DFT results

1. hydroxylated wurtzite ZnO(0001), with 5.6 bridging OH per nm², ordered monolayer of the aminosilane C12H29NSi (O-H* + R-SiMe2(NMe2) → O-SiMe2R* + HNMe2, R = octyl): r²SCAN+rVV10 on rev-vdW-DF2 geometries (remark: not checked against measurements; the polar slab has an unscreened field; a small difference, which magnifies errors) incremental reaction energy per added molecule (2.22 → 2.77 nm⁻², negative if exothermic) -1.4 eV
2. (001) face of bare monoclinic WO₃, ordered monolayer of C6H6O (R-OH → RO* + H*, R = phenyl, H* on a surface anion): r²SCAN+rVV10 on rev-vdW-DF2 geometries (remark: not checked against measurements; a small difference, which magnifies errors; at one density or more, protons moved, so the layer isn't quite the equation's product) incremental reaction energy per added molecule (1.84 → 3.69 nm⁻², negative if exothermic) -1.5 eV
3. clean GaN(10-10) surface, ordered monolayer of the amine C6H7N (R-NH2 → RNH2*, R = phenyl): r²SCAN+rVV10 on rev-vdW-DF2 geometries (remark: not checked against measurements; a small difference, which magnifies errors; at one density or more, protons moved, so the layer isn't quite the equation's product) incremental reaction energy per added molecule (2.43 → 3.04 nm⁻², negative if exothermic) -3.4 eV, incremental reaction energy per added molecule (3.04 → 4.06 nm⁻², negative if exothermic) -2.0 eV
4. bare MgO(100), ordered monolayer of the phosphonic acid C12H27O3P (R-PO(OH)2 → RPO3H* + H*, R = dodecyl, H* on a surface anion): optB88-vdW on rev-vdW-DF2 geometries (remark: not checked against measurements; a small difference, which magnifies errors; at one density or more, protons moved, so the layer isn't quite the equation's product; at one density or more, the molecules pull a cation off the surface, and may etch it) incremental reaction energy per added molecule (3.79 → 4.55 nm⁻², negative if exothermic) -6.3 eV
5. bare Al(111), ordered monolayer of the phosphonic acid C2H7O3P (R-PO(OH)2 → RPO3H* + ½ H2, R = ethyl): BEEF-vdW on rev-vdW-DF2 geometries (remark: not checked against measurements; a thicker slab binds a little more weakly; a small difference, which magnifies errors) incremental reaction energy per added molecule (3.63 → 4.15 nm⁻², negative if exothermic) -1.9 eV, incremental reaction energy per added molecule (4.15 → 4.84 nm⁻², negative if exothermic) -1.3 eV
6. bare Ta(110), ordered monolayer of the carboxylic acid C12H22O2 (R-COOH → RCOO* + ½ H2, R = undec-10-enyl): r²SCAN+rVV10 on rev-vdW-DF2 geometries (remark: not checked against measurements; a small difference, which magnifies errors; at one density or more, a carboxylate has bent over, and binds through its carbon too) incremental reaction energy per added molecule (3.72 → 4.35 nm⁻², negative if exothermic) -3.5 eV, incremental reaction energy per added molecule (4.35 → 5.21 nm⁻², negative if exothermic) -3.2 eV
7. β-Ga₂O₃, clean (010) surface, ordered monolayer of the sulfonic acid C8H18O3S (R-SO3H → RSO3* + H*, R = octyl, H* on a surface anion): rev-vdW-DF2 (remark: not checked against measurements; the uncoated surface has a lower, rebuilt form; a small difference, which magnifies errors) incremental reaction energy per added molecule (1.46 → 2.91 nm⁻², negative if exothermic) -2.8 eV, incremental reaction energy per added molecule (2.91 → 4.37 nm⁻², negative if exothermic) -2.9 eV
8. adsorbate-free Rh(111) surface, ordered monolayer of the amine C8H19N (R-NH2 → RNH2*, R = octyl): r²SCAN+rVV10 on rev-vdW-DF2 geometries (remark: not checked against measurements; a small difference, which magnifies errors) incremental reaction energy per added molecule (4.02 → 4.60 nm⁻², negative if exothermic) -0.7 eV, incremental reaction energy per added molecule (4.60 → 5.36 nm⁻², negative if exothermic) -1.1 eV
9. bare Pt(111), ordered monolayer of the amine C4H11N (R-NH2 → RNH2*, R = butyl): optB88-vdW on rev-vdW-DF2 geometries (remark: not checked against measurements; a small difference, which magnifies errors) incremental reaction energy per added molecule (3.75 → 4.28 nm⁻², negative if exothermic) -0.7 eV, incremental reaction energy per added molecule (4.28 → 5.00 nm⁻², negative if exothermic) -1.1 eV
10. bare RuO2(110), ordered monolayer of the thiol C12H26S (R-SH → RS* + H*, R = dodecyl, H* on a surface anion): BEEF-vdW on rev-vdW-DF2 geometries (remark: not checked against measurements; r2SCAN+rVV10's magnetism here may be an artefact; a small difference, which magnifies errors; at one density or more, without spin, though the layer may be magnetic) incremental reaction energy per added molecule (2.55 → 3.40 nm⁻², negative if exothermic) -1.8 eV
11. bare W(110), ordered monolayer of the carboxylic acid C13H10O2 (R-COOH → RCOO* + ½ H2, R = biphenyl-4-yl): r²SCAN+rVV10 on rev-vdW-DF2 geometries (remark: not checked against measurements; a small difference, which magnifies errors; at one density or more, a carboxylate has bent over, and binds through its carbon too) incremental reaction energy per added molecule (3.54 → 4.04 nm⁻², negative if exothermic) -2.6 eV
12. bare Ir(111), ordered monolayer of the phosphonic acid C11H25O4P (R-PO(OH)2 → RPO3H* + ½ H2, R = 11-hydroxyundecyl): optB88-vdW on rev-vdW-DF2 geometries (remark: not checked against measurements; a thicker slab probably binds a little more strongly; a small difference, which magnifies errors) incremental reaction energy per added molecule (3.93 → 4.49 nm⁻², negative if exothermic) -2.0 eV, incremental reaction energy per added molecule (4.49 → 5.24 nm⁻², negative if exothermic) -2.2 eV
13. adsorbate-free Au(111) surface, ordered monolayer of the amine C12H27N (R-NH2 → RNH2*, R = dodecyl): BEEF-vdW on rev-vdW-DF2 geometries (remark: not checked against measurements; without the herringbone reconstruction; a small difference, which magnifies errors; at one density or more, not every molecule is bonded to the surface) incremental reaction energy per added molecule (4.58 → 5.49 nm⁻², negative if exothermic) -1.4 eV
14. clean TiN(100) surface, ordered monolayer of the sulfonic acid C10H5F17O3S (R-SO3H → RSO3* + ½ H2, R = 1H,1H,2H,2H-perfluorodecyl): rev-vdW-DF2 (remark: not checked against measurements; a small difference, which magnifies errors) incremental reaction energy per added molecule (2.80 → 3.20 nm⁻², negative if exothermic) -3.0 eV, incremental reaction energy per added molecule (3.20 → 3.74 nm⁻², negative if exothermic) -3.6 eV
15. adsorbate-free Ti(0001) surface, ordered monolayer of the phosphonic acid C8H19O3P (R-PO(OH)2 → RPO3H* + ½ H2, R = octyl): optB88-vdW on rev-vdW-DF2 geometries (remark: not checked against measurements; r2SCAN+rVV10's magnetism here may be an artefact; a small difference, which magnifies errors; at one density or more, without spin, though the layer may be magnetic; at one density or more, a packing with broken molecules is lower, so the layer may not last) incremental reaction energy per added molecule (3.85 → 4.49 nm⁻², negative if exothermic) -5.3 eV
16. adsorbate-free Pd(111) surface, ordered monolayer of the phosphonic acid C6H7O3P (R-PO(OH)2 → RPO3H* + ½ H2, R = phenyl): r²SCAN+rVV10 on rev-vdW-DF2 geometries (remark: not checked against measurements; r2SCAN+rVV10's magnetism here may be an artefact; a small difference, which magnifies errors; at one density or more, without spin, though the layer may be magnetic) incremental reaction energy per added molecule (3.81 → 4.36 nm⁻², negative if exothermic) -1.1 eV, incremental reaction energy per added molecule (4.36 → 5.09 nm⁻², negative if exothermic) -1.5 eV
17. bare RuAl(110), ordered monolayer of the phosphonic acid C11H25O3P (R-PO(OH)2 → RPO3H* + ½ H2, R = undecyl): rev-vdW-DF2 (remark: not checked against measurements; r2SCAN+rVV10's magnetism here may be an artefact; a small difference, which magnifies errors) incremental reaction energy per added molecule (3.19 → 3.99 nm⁻², negative if exothermic) -2.5 eV
18. bare rutile SnO2(110), ordered monolayer of the carboxylic acid C19H38O2 (R-COOH → RCOO* + H*, R = octadecyl, H* on a surface anion): rev-vdW-DF2 (remark: not checked against measurements; sensitive to the slab's thickness; a small difference, which magnifies errors) incremental reaction energy per added molecule (2.33 → 3.11 nm⁻², negative if exothermic) -3.4 eV
19. adsorbate-free α-Al₂O₃(0001), ordered monolayer of the carboxylic acid C8H8O2 (R-COOH → RCOO* + H*, R = benzyl, H* on a surface anion): optB88-vdW on rev-vdW-DF2 geometries (remark: not checked against measurements; a small difference, which magnifies errors) incremental reaction energy per added molecule (2.56 → 3.41 nm⁻², negative if exothermic) -2.5 eV
20. 4H-polytype SiC(0001) with every topmost Si atom bearing one OH, ordered monolayer of the silanetriol C6H7F9O3Si (O-H* + R-Si(OH)3 → O-Si(OH)2R* + H2O, R = 1H,1H,2H,2H-perfluorohexyl): optB88-vdW on rev-vdW-DF2 geometries (remark: not checked against measurements; on the hexagonally stacked one of this polytype's two terraces; the silanes aren't cross-linked; a small difference, which magnifies errors) incremental reaction energy per added molecule (2.44 → 3.05 nm⁻², negative if exothermic) -1.4 eV, incremental reaction energy per added molecule (3.05 → 3.49 nm⁻², negative if exothermic) -1.1 eV
21. bare tetragonal SrTiO3(001), SrO-ended, ordered monolayer of the alcohol C8H18O (R-OH → RO* + H*, R = octyl, H* on a surface anion): BEEF-vdW on rev-vdW-DF2 geometries (remark: not checked against measurements; a small difference, which magnifies errors) incremental reaction energy per added molecule (3.30 → 4.95 nm⁻², negative if exothermic) -1.3 eV
22. bare rutile GeO2(110), ordered monolayer of the phosphonic acid C4H11O3P (R-PO(OH)2 → RPO3H* + H*, R = butyl, H* on a surface anion): BEEF-vdW on rev-vdW-DF2 geometries (remark: not checked against measurements; sensitive to the slab's thickness; a small difference, which magnifies errors; at one density or more, a proton has passed between the heads, so the equation gives their average form) incremental reaction energy per added molecule (2.80 → 3.74 nm⁻², negative if exothermic) -0.9 eV
23. Ge(111) with a full monolayer of atomic H in atop positions, ordered monolayer of the alkyne C12H5F17 (Ge-H* + R-C≡CH → Ge-CH=CHR*, R = 1H,1H,2H,2H-perfluorodecyl): BEEF-vdW on rev-vdW-DF2 geometries (remark: not checked against measurements; a small difference, which magnifies errors) incremental reaction energy per added molecule (2.41 → 2.89 nm⁻², negative if exothermic) -3.6 eV, incremental reaction energy per added molecule (2.89 → 3.61 nm⁻², negative if exothermic) -2.2 eV
24. adsorbate-free Ni(111) surface, ordered monolayer of the thiol C11H24OS (R-SH → RS* + ½ H2, R = 11-hydroxyundecyl): rev-vdW-DF2 (remark: not checked against measurements; a small difference, which magnifies errors) incremental reaction energy per added molecule (3.85 → 4.81 nm⁻², negative if exothermic) -2.5 eV, incremental reaction energy per added molecule (4.81 → 5.50 nm⁻², negative if exothermic) -2.7 eV